GGA-PBEsol run on L12 Pt3In in Pm-3m, No. 221, Au dopant on an In site (Au_In), site fraction 1/8 finished: density of electronic states g(E) within roughly 0.4 eV on either side of the Fermi level = 0.774 states/eV per atom
HISS run on SrRuGe3(100) slab in I4mm, No. 107, thickness t = 13.3 Å finished: density of electronic states g(E) within roughly 0.2 eV on either side of the Fermi level = 0.399 states/eV per atom
r2SCAN+rVV10 run on W3MoSe3Te5 in Cm, I substituting for Se (site 3 of 3), 1 in 6 finished: unit cell dimension a = 28.88 Å, lattice constant b = 3.454 Å, c = 6.019 Å, average distance from the dopant site to its 3 nearest neighbors = 2.807 Å, relative change in mean atomic volume = 1.966 %
GGA-PBEsol run on SrPdSb(11-20) slab in P63/mmc, No. 194, thickness t = 9.0 Å finished: vacuum work function = 4.03 eV